Computed values

At the r2SCAN+rVV10 with HSE06 band edges level, the single-layer hafnium disulfide/tungsten(110) interface (remark: the sheet didn't stay whole; this method failed a lab check: a barrier's change between two contacts, against spectra) shows an electron barrier of 0.487 eV and a hole barrier of 1.566 eV. According to r2SCAN+rVV10, strontium cyanamide (01-12) on SrCuAs(10-10) has a work of separation of 0.51 J/m², a shortest distance across of 2.04 Å and an interface dipole of -1.05 eV. At the r2SCAN+rVV10 level, germanium(111) on strontium yttrium oxide (001) shows a work of separation of 1.37 J/m², a shortest distance across of 1.85 Å and an interface dipole of 1.81 eV. According to HSE06, C_P substitutional defect at the interface between Au(001) and InP(001) (sheet concentration of 1.43×10¹⁴ atoms/cm²) (remark: a lone dopant may differ; an idealized interface; the same calculation in r2SCAN failed its lab check on Si and Ge) has an electron barrier of 0.71 eV and a hole barrier of 0.64 eV. At the r2SCAN+rVV10 with HSE06 band edges level, the lanthanum(111)/calcium oxide (110) interface shows an electron barrier of 1.13 eV. According to r2SCAN with HSE06 band edges, HfSn on InAlP2(110) (remark: this method failed its lab check) has an electron barrier of 0.93 eV and a hole barrier of 1.30 eV. At the HSE06+SOC level, the Ga0.125Al0.875As/zinc selenide interface on a (110) Ge substrate shows a hole barrier from the first layer into the second of 0.582 eV, a calculated first layer's gap of 1.959 eV and a calculated second layer's gap of 2.319 eV. At the r2SCAN level, VSi2 on Si(001), with segregated W shows an interface energy of 1.50 J/m². According to r2SCAN+rVV10, BaMg2As2(10-11) on SrTa4O11(11-22) has a work of separation of 0.88 J/m², a shortest distance across of 1.94 Å and an interface dipole of -0.66 eV. At the r2SCAN+rVV10 level, titanium diselenide (0001) on AgCd2GaS4(110) shows a shortest distance across of 3.17 Å and an interface dipole of -0.05 eV. At the r2SCAN+rVV10 level, Cmcm ZrSi2(010) on Fm-3m HfO2(111) shows a shortest distance across of 2.22 Å and an interface dipole of -0.57 eV. According to r2SCAN+rVV10 with HSE06 band edges, a gold(I) bromide (001)/Ca4P2O(001) heterostructure has a valence offset (film less substrate) of -0.34 eV and a conduction offset (film less substrate) of 0.13 eV.